| Crystal | Symmetry | Theory | Lowest plasmon resonance energy (max-conductivity or avg. polarization) [eV] |
|---|---|---|---|
| lithium strontium magnesium phosphide (LiSr₂Mg₇P₂) | P4/nmm | r2SCAN, for the best-conducting or the mean polarisation | 12.68 |
| calcium platinum silicide (CaPtSi) | P2₁3 | r2SCAN, for the best-conducting or the mean polarisation | 13.37 |